monoclinic zirconium oxide, Sr–N defect pair (Sr_Zr–N_O) by hybrid DFT (HSE06) (remark: N_O–Sr_Zr(0) is lower with its parts further apart) → binding energy (positive if they attract) (N_O(+2) + Sr_Zr(-2) → N_O–Sr_Zr(0)) 1.33 eV
rhombohedral lanthanum aluminum oxide (space group R3̄c), H–H defect pair (Hᵢ–Hᵢ) by hybrid DFT (HSE06) → binding energy (positive if they attract) (Fermi level at the conduction band's bottom) -0.29 eV